## bare Si(001)-2×1, band of the wag of H bonded to Ge and Si (mixed with the torsion of GeH2 bonded to Ge; one mode per cell) at the reacting site after the step Ge2H6(g) → Ge2H5* + H* (at neighbouring atoms of two dimers in one row (bare Si and bare Si)), 2.4 nm² cell
r²SCAN+rVV10 results
remark: not checked against measurements; this method's intensities are noisy on Si and Ge, and weak ones by twofold or more; the product may have lower forms
IR intensity per cell from the dynamic dipole normal to the surface: 1.6 km/mol

## OH-terminated α-cristobalite SiO2(101) with 4.9 single Si-OH groups per nm², band of the symmetric C-H stretch of CH3 bonded to Ga (2 modes per cell) at the reacting site after the step O-H* + GaMe3 → O-GaMe2* + CH4, 1.6 nm² cell
GGA-PBEsol results
remark: not checked against measurements; the product may have lower forms
IR intensity per cell from the dynamic dipole normal to the surface: 1.9 km/mol

## β-phase Si3N4 (0001) surface with areal densities of 6.0 NH2/nm² and 6.0 NH/nm², band of the rock of CH3 bonded to N (the 2nd highest in wavenumber of 4 such; one mode per cell) at the reacting site after the step N-H* + SiMe3(NMe2) → N-SiMe2(NMe2)* + CH4, 1.5 nm² cell
rev-vdW-DF2 results
remark: not checked against measurements; the product may have lower forms
IR intensity per cell from the dynamic dipole normal to the surface: 1.5 km/mol

## AlN(10-10) surface with each top-layer Al capped by one NH2 and each top-layer N by one H, band of the scissor of NH2 bonded to Al and Hf (mixed with the scissor of NH2 bonded to Al; one mode per cell) at the reacting site after the step N-H* + HfCl4 → N-HfCl3* + HCl, 0.9 nm² cell
r²SCAN+rVV10 results
remark: not checked against measurements; noisy force constants; the product may have lower forms
IR intensity per cell from the dynamic dipole normal to the surface: 6.6 km/mol